First-principles data

| Formula | Space group | System | Functional | Remark | Result |
|---|---|---|---|---|---|
| alpha-quartz germanium oxide | - | Al on the Ge site next to Si on the Ge site, q = 0, S = 1/2, approximately C1 symmetry | r²SCAN on HSE06 geometries | HSE06, which gave the structure, may spread the hole too far | total spin-up minus spin-down population of the Al atoms -0.01 electrons; total spin-up minus spin-down population of the Ge atoms -0.01 electrons; total spin-up minus spin-down population of the O atoms 1.03 electrons; total spin-up minus spin-down population of the Si atoms 0.00 electrons |
| α-quartz silicon(IV) oxide | P3221 | Al on the Si site next to a Na interstitial defect, q = +1, S = 1/2, approximately C1 symmetry | PBEsol on HSE06 geometries | HSE06, which gave the structure, may spread the hole too far | total spin-up minus spin-down population of the Al atoms -0.01 electrons; total spin-up minus spin-down population of the Na atoms 0.00 electrons; total spin-up minus spin-down population of the O atoms 1.02 electrons; total spin-up minus spin-down population of the Si atoms -0.01 electrons |
| aluminium nitride (AlN) | - | Ti on the Al site, q = 0, S = 1/2, approximate Cs symmetry | PBEsol on HSE06 geometries | - | total spin-up minus spin-down population of the Al atoms 0.10 electrons; total spin-up minus spin-down population of the N atoms 0.11 electrons; total spin-up minus spin-down population of the Ti atoms 0.79 electrons |
| m-hafnium dioxide | - | Al on the Hf site next to W on the Hf site, -1 charge state, S = 1, near-C1 symmetry | r²SCAN on HSE06 geometries | - | total spin-up minus spin-down population of the Al atoms 0.01 electrons; total spin-up minus spin-down population of the Hf atoms 0.07 electrons; total spin-up minus spin-down population of the O atoms 0.44 electrons; total spin-up minus spin-down population of the W atoms 1.47 electrons |
| α-aluminium oxide | - | Ca on the Al site next to Ge on the Al site, +2 charge state, S = 1, near-C1 symmetry | r²SCAN on HSE06 geometries | - | total spin-up minus spin-down population of the Al atoms -0.03 electrons; total spin-up minus spin-down population of the Ca atoms 0.03 electrons; total spin-up minus spin-down population of the Ge atoms 0.00 electrons; total spin-up minus spin-down population of the O atoms 2.00 electrons |
| h-boron nitride | - | Al on the B site next to Si on the B site, q = 0, S = 1/2, approximately C1 symmetry, experimental lattice | PBEsol on HSE06 geometries | - | total spin-up minus spin-down population of the Al atoms 0.00 electrons; total spin-up minus spin-down population of the B atoms 0.13 electrons; total spin-up minus spin-down population of the N atoms 0.31 electrons; total spin-up minus spin-down population of the Si atoms 0.55 electrons |
| MgO | Fm-3m | Al on Mg's site next to B on Mg's site, charge +1, spin 1/2, about Cs symmetry | r²SCAN on HSE06 geometries | - | total spin-up minus spin-down population of the Al atoms 0.00 electrons; total spin-up minus spin-down population of the B atoms 0.66 electrons; total spin-up minus spin-down population of the Mg atoms 0.06 electrons; total spin-up minus spin-down population of the O atoms 0.28 electrons |
| anatase TiO2 | I41/amd | Al on Ti's site next to F on O's site, charge +1, spin 1/2, about C1 symmetry | HSE06 | a lower, rearranged state exists | total spin-up minus spin-down population of the Al atoms -0.01 electrons; total spin-up minus spin-down population of the F atoms 0.01 electrons; total spin-up minus spin-down population of the O atoms 1.04 electrons; total spin-up minus spin-down population of the Ti atoms -0.04 electrons |
| HfZrO4 | Pc | Al on Hf's site next to Y on Zr's site, polar orthorhombic phase, Hf and Zr in alternate (001) planes, charge -1, spin 1/2, about C1 symmetry | PBEsol on HSE06 geometries | this charge is never the stable one | total spin-up minus spin-down population of the Al atoms -0.01 electrons; total spin-up minus spin-down population of the Hf atoms -0.01 electrons; total spin-up minus spin-down population of the O atoms 1.02 electrons; total spin-up minus spin-down population of the Y atoms 0.00 electrons; total spin-up minus spin-down population of the Zr atoms -0.01 electrons |
| HfSiO4 | I41/amd | Al on Si's site next to La on Hf's site, charge -1, spin 1/2, about C1 symmetry | PBEsol on HSE06 geometries | - | total spin-up minus spin-down population of the Al atoms -0.01 electrons; total spin-up minus spin-down population of the Hf atoms -0.01 electrons; total spin-up minus spin-down population of the La atoms 0.01 electrons; total spin-up minus spin-down population of the O atoms 1.01 electrons; total spin-up minus spin-down population of the Si atoms 0.00 electrons |
| 4H-carborundum | - | Al on the Si site next to B on the Si site, 4H, charge state -1, S = 1/2, hexagonal and quasi-cubic Si sites, approximately Cs symmetry | DD-PBE0 on HSE06 geometries | - | total spin-up minus spin-down population of the Al atoms 0.01 electrons; total spin-up minus spin-down population of the B atoms 0.01 electrons; total spin-up minus spin-down population of the C atoms 0.93 electrons; total spin-up minus spin-down population of the Si atoms 0.06 electrons |
| baddeleyite (zirconium oxide) | - | Al on the Zr site next to Al on the Zr site, q = -1, S = 1/2, approximately C1 symmetry | PBEsol on HSE06 geometries | this charge is never the stable one | total spin-up minus spin-down population of the Al atoms -0.01 electrons; total spin-up minus spin-down population of the O atoms 1.01 electrons; total spin-up minus spin-down population of the Zr atoms -0.01 electrons |
| sinoite (disilicon dinitride oxide) | - | Al on the Si site next to Al on the Si site, q = -1, S = 1/2, approximately C1 symmetry | DD-PBE0 on HSE06 geometries | - | total spin-up minus spin-down population of the Al atoms 0.00 electrons; total spin-up minus spin-down population of the N atoms 0.94 electrons; total spin-up minus spin-down population of the O atoms 0.05 electrons; total spin-up minus spin-down population of the Si atoms 0.01 electrons |